C_2O≡Si• center near the SiO2/3C-SiC(001) interface, 0.8 Å into the 3C-SiC from interface 1, total charge 0, reaction: Si• + H2 → Si-H + H | LC-ωPBE (remark: one path at one site in one model; may include a change elsewhere in the stack; the reactants have a lower arrangement; the products have a lower arrangement; the same calculation in HSE06 missed its lab check) | reaction energy (final less initial state): 0.58 eV
Si₂Ge≡Ge• centre near the SiO2/relaxed Si0.5Ge0.5(001) interface, 0.5 Å into the Si0.5Ge0.5 from interface 2, total charge 0, reaction: Ge• + HCl → Ge-Cl + H | RPBE (remark: one path at one site in one model; the released atom ends up bonded, not free; not checked against measurements) | reaction energy (final less initial state): -0.73 eV